Calculated properties

Q: What does MACE-MPA-0 (machine-learned potential) give for a (010) slab of InGa<sub>2</sub>Al<sub>2</sub>P<sub>5</sub> (Cm, monoclinic) (5.9 Å thick film)?
A: The specific surface energy is 0.7 J/m².

Q: What does DFT-PBEsol give for a (010) slab of Hf<sub>3</sub>WC<sub>4</sub> (C2/m, monoclinic) (6.4 Å thick film)?
A: The specific surface energy is 3.4 J/m².

Task: estimate the DFT-HSE06 result for the (100) surface of WP2 (Cmc21) (4.7 Å film) (remark: doubtful: it includes the strain energy of another functional's geometry).
Answer: specific surface energy 2.7 J/m²

Q: What does DFT (LDA) give for a (100) slab of MgZr<sub>3</sub> (Pmmn, orthorhombic) (10.3 Å thick film)?
A: The specific surface energy is 1.6 J/m².

Task: estimate the DFT-HSE06 result for a (10-10) slab of InBiO<sub>2</sub> (P6<sub>3</sub>/mmc, hexagonal) (5.8 Å thick film) (remark: doubtful: it includes the strain energy of another functional's geometry).
Answer: specific surface energy 0.6 J/m²

Task: estimate the DFT-r2SCAN result for the (110) surface of Fr2PdH6 (Fm-3m) (6.4 Å film).
Answer: specific surface energy 0.2 J/m²

Q: What does mBEEF give for a (100) slab of ordered InAs<sub>0.5</sub>Sb<sub>0.5</sub> (P4/nmm, tetragonal) (8.5 Å thick film) (remark: doubtful: it includes the strain energy of another functional's geometry)?
A: The specific surface energy is 0.3 J/m².

Task: estimate the HISS result for the (001) surface of ZnWO4 (P21/c) (10.3 Å film) (remark: doubtful: it includes the strain energy of another functional's geometry).
Answer: specific surface energy 0.7 J/m²

Q: What does BLYP give for the (110) surface of TiTaNbIr (F-43m) (8.9 Å film) (remark: doubtful: it includes the strain energy of another functional's geometry)?
A: The specific surface energy is 1.7 J/m².

Q: What does PET-OMAD-S (machine-learned potential) give for a (100) slab of LaVO<sub>4</sub> (P4/nbm, tetragonal) (8.6 Å thick film)?
A: The specific surface energy is 0.2 J/m².

Q: What does BLYP give for the (10-11) surface of Y4Pd2Ag (R-3m) (12.6 Å film) (remark: doubtful: it includes the strain energy of another functional's geometry)?
A: The specific surface energy is 0.9 J/m².

Task: estimate the r2SCAN+rVV10 result for a (110) slab of full-Heusler HfNi<sub>2</sub>Sn (Fm-3m, cubic) (4.4 Å thick film).
Answer: specific surface energy 1.8 J/m²

Q: What does DFT-HSE06 give for a (100) slab of ordered Cd<sub>0.5</sub>Zn<sub>0.5</sub>S (P-4m2, tetragonal) (9.8 Å thick film)?
A: The specific surface energy is 0.4 J/m².

Task: estimate the SOGGA result for a (100) slab of Au<sub>2</sub>Al (Pnma, orthorhombic) (10.2 Å thick film) (remark: doubtful: it includes the strain energy of another functional's geometry).
Answer: specific surface energy 1.5 J/m²

Q: What does DFT-HSE06 give for a (100) slab of Ta<sub>5</sub>Mo<sub>2</sub> (I4/mmm, tetragonal) (8.1 Å thick film) (remark: doubtful: it includes the strain energy of another functional's geometry)?
A: The specific surface energy is 3.1 J/m².

Q: What does DFT-r2SCAN give for a (10-11) slab of Ni<sub>2</sub>AuSn<sub>2</sub>Sb<sub>2</sub> (R-3m, rhombohedral) (11.0 Å thick film)?
A: The specific surface energy is 0.6 J/m².

Task: estimate the DFT-HSE06 result for the (110) surface of Ba5Mg (P4/mmm) (12.3 Å film) (remark: doubtful: it includes the strain energy of another functional's geometry).
Answer: specific surface energy 0.3 J/m²

Q: What does PET-OMAD-S (machine-learned potential) give for a (010) slab of ZrPt<sub>6</sub>Zn<sub>5</sub> (Cmmm, orthorhombic) (12.0 Å thick film)?
A: The specific surface energy is 1.6 J/m².

Q: What does DFT (LDA) give for a (11-20) slab of CsFeGaF<sub>6</sub> (P312, trigonal) (10.8 Å thick film) (remark: doubtful: it includes the strain energy of another functional's geometry)?
A: The specific surface energy is 0.5 J/m².

Task: estimate the DFT-r2SCAN result for the (010) surface of KH2N (P21212) (10.5 Å film).
Answer: specific surface energy 0.1 J/m²

Task: estimate the DFT-HSE06 result for a (001) slab of Pt<sub>8</sub>In (I4/mmm, tetragonal) (3.9 Å thick film) (remark: doubtful: it includes the strain energy of another functional's geometry).
Answer: specific surface energy 1.9 J/m²

Task: estimate the DFT-PBEsol result for a (110) slab of double perovskite CaHe<sub>2</sub>ZrF<sub>6</sub> (9.0 Å thick film).
Answer: specific surface energy 0.5 J/m²

Q: What does HISS give for a (100) slab of LaPdZn<sub>2</sub>Si (Imm2, orthorhombic) (8.5 Å thick film) (remark: doubtful: it includes the strain energy of another functional's geometry)?
A: The specific surface energy is 1.1 J/m².

Q: What does SevenNet-l3i5 (machine-learned potential) give for a (010) slab of V<sub>11</sub>Cr (Cmmm, orthorhombic) (18.8 Å thick film)?
A: The specific surface energy is 2.5 J/m².